First-principles data

formula	case	functional	remark	result
amorphous phase of In-Ga-Zn-O with 2:1:3 cation stoichiometry	O atom (bonded to 1 In, 1 Ga and 1 Zn; 3.39 Å from the defect) at interstitial H (charge -1; as H on metal; nearest metals Zn at 1.6 Å, Zn at 1.7 Å, In at 2.9 Å, In at 3.1 Å and Zn at 3.3 Å)	DFT (r2SCAN)	such values missed their lab check; a learned potential made the glass; usually not the lowest form at this charge	¹⁷O C_Q 3.81 MHz; electric-field-gradient (EFG) asymmetry η 0.87
amorphous Ga-Zn mixed oxide with a molar Ga-to-Zn ratio of 1:1	O atom (bonded to 1 Ga and 3 Zn at 1.90 to 2.22 Å), defect-free, melt-quenched sample 1	LAK on r2SCAN geometries	such values missed their lab check; a learned potential made the glass	¹⁷O C_Q -3.29 MHz
amorphous phase of In-Ga-Zn-O with 3:1:2 cation stoichiometry	O atom (bonded to 3 In and 1 Zn at 2.06 to 2.30 Å), defect-free, melt-quenched sample 3	HSE06 on r2SCAN geometries	such values missed their lab check; a learned potential made the glass; the sign means little, as η is near 1	¹⁷O C_Q -3.04 MHz
amorphous Ga2O3	O atom (bonded to 3 Ga; 2.50 Å from the defect) at an O vacancy holding one H (charge -1; as H on metal; the missing O was bonded to 4 Ga; nearest metals Ga at 1.2 Å, Ga at 1.5 Å, Ga at 3.2 Å, Ga at 3.4 Å and Ga at 3.4 Å)	HSE06 on r2SCAN geometries	such values missed their lab check; a learned potential made the glass; metals trap two of the electrons, and in HSE06 such forms are almost never as stable as charge +1	¹⁷O C_Q 6.03 MHz